First-principles data

## α-cristobalite SiO2(101) with 4.9 single silanols per nm², reaction O-VO(OiPr)2* → O-VO(OH)(OiPr)* + MeCH=CH2 (alkene elimination; following O-H* + VO(OiPr)3 → O-VO(OiPr)2* + iPrOH; the grafted V is bonded to one O of the surface), 1.63 nm² cell
transition-state theory on HSE06-D3(BJ)//r2SCAN+rVV10 results
remark: not checked against measurements
log10 of the rate constant of crossing the barrier in s⁻¹ (100 °C): -10.5
log10 of the rate constant of crossing the barrier in s⁻¹ (200 °C): -5.4
log10 of the rate constant of crossing the barrier in s⁻¹ (300 °C): -2.0
log10 of the rate constant of crossing the barrier in s⁻¹ (400 °C): 0.3